* InGa3Te2Se2 (space group R3m): PET-OMat-S+D3(BJ) (machine-learned potential) atomic volume 28 Å3/atom
* Al5B2P2Sb5 (space group R3m): DFT-PBEsol computed electronic band gap 0.0 eV
* Zn3CdO4 (space group Pmmm): vdW-DF2 mean density of states in a window of roughly ±0.2 eV centred on E_F 0.082 states/eV per atom
* Mg3CuNi2In3 (space group P-62m): optB88-vdW atomic volume 17 Å3/atom
* ordered InSbS1.5Se1.5 (space group R3m): r2SCAN+D3(BJ) (remark: without LO-TO splitting) highest optical phonon frequency at Γ 278 cm^-1
* Cu2HgSnTe4 (space group I-42m), (001) in-plane biaxial strain of +2.25%, no out-of-plane cell relaxation: DFT (LDA) strain energy per atom 9.979 meV/atom, ⟨σ_∥⟩ (tension positive) 2.475 GPa
* CaY2O4 (space group Cmcm): r2SCAN+D3(BJ) orientationally averaged electronic relative permittivity ε_r,∞ 3.853, polarization-averaged long-wavelength refractive index 1.963
* CB4Cl6O (space group R3m): HSE06+D3(BJ) minimum optical phonon frequency ω_min at the Γ point (imaginary modes negative) 30.94 cm^-1